With r2SCAN meta-GGA, we obtain for Zr6AgAu (space group I4/mmm) a Fermi-level DOS projected onto Zr 4d orbitals (per eV per Zr atom) of 0.68, a Fermi-level DOS projected onto Ag 4d orbitals (per eV per Ag atom) of 0.032 and a Fermi-level DOS projected onto Au 5d orbitals (per eV per Au atom) of 0.046.